| Compound | Space group | Method | Total magnetic moment per atom [Bohr magnetons per atom] |
|---|---|---|---|
| UOs3B2 | P6/mmm | r2SCAN | 0.0 |
| ScB2C | Pbam | r2SCAN | 0.0 |